Simulation summary

Q: What does r2SCAN meta-GGA give for W at the vanadium position in hexagonal vanadium aluminum carbide in P63/mmc?
A: The local magnetic moment on W is 0 Bohr magnetons, the relaxation volume is 3.1 Å³ and the nearest W–C separation is 2.07 Å.